DFT results

Calculations on monoclinic Al4InP2Sb3 (space group Cm, No. 8) with r2SCAN yield a volume of 26 Å3/atom.
Calculations on an O_{N} center (site 7 of 8) in monoclinic Ga7InN8 (space group Pm, No. 6) (on 1 of 16 sublattice sites) with PBEsol yield an energy of substitution of -1.0 eV.
With MACE-MPA-0 (machine-learned potential), we obtain for the (110) tetragonal TaCrC2 surface (space group P4/mmm, No. 123) (film 8.6 angstroms in thickness) an E_surf of 1.6 J m⁻².
With PBEsol, we obtain for a V_{Sc}^{0} center in monoclinic Ga2Sc2GeO8 (space group C2/m, No. 12) (26 atoms per supercell) a total magnetization of the cell of 3 μ_B and a largest single-site spin moment (m_max) of 0.770 μ_B.
Calculations on triclinic NbRbI4Cl2 (space group P-1, No. 2) with PET-OMAD-S (machine-learned potential) (remark: doubtful: the cell and its end members may not have kept one structure) yield a mixing energy relative to RbNbCl6 and RbNbI6 in the R-3 structure of 7.770 meV atom⁻¹.
With r2SCAN+SOC, we obtain for an In_{Sn} center in tetragonal SnAg6Sb (space group P4/mmm, No. 123) (on 1 of 4 sublattice sites) (remark: doubtful: it includes the strain energy of another functional's geometry) an energy of substitution of -0.3 eV.
With HSE06, we obtain for a neutral Ir vacancy (8-fold site) in Ir2Ni3Cu3Al8 (space group P4mm) (32-atom cell, from the pure elements) (remark: doubtful: it includes the strain energy of another functional's geometry) a formation energy of 2.1 eV.
With HSE12, we obtain for the (10-10) hexagonal CmCl3 surface (space group P63/m, No. 176) (film 12.7 angstroms in thickness) a calculated band gap of 5.8 eV.
With HSE06, we obtain for orthorhombic Cu2MgSiS2Se2 (space group Fmm2, No. 42) a volume of 20 Å3/atom.
Calculations on the (100) tetragonal SnPd6Te2 surface (space group I4mm, No. 107) (film 6.0 angstroms in thickness) with HSE12s yield a calculated band gap of 0.0 eV.
Calculations on Si substituting for Al in InGa2AlSb4 (space group I-42m) (1 in 5) with r2SCAN (remark: doubtful) yield an energy of substitution of 1.3 eV.
With r2SCAN+D3(BJ), we obtain for a sheet of Zr2TaSnSe8 (space group Pm) (2 layers) a work function Φ of 5.4 eV.